Calculated properties

We ran AMSET (on r2SCAN's bands) on Al3LuC3 in P63/mmc, hexagonal (wavelength: 670, thickness: 2500, diameter: 30, bias: 5, gap: HSE06, bands: semilocal, permittivity: 25) (remark: with an input set by hand) and found that its mobility of electrons in the photodiode is 188.1 cm²/(V s) and its mobility of holes in the photodiode is 149.6 cm²/(V s). We ran r²SCAN on Al4As2O9 in Pbam, orthorhombic and found that its shear modulus is 81 GPa and its Young's modulus is 199 GPa.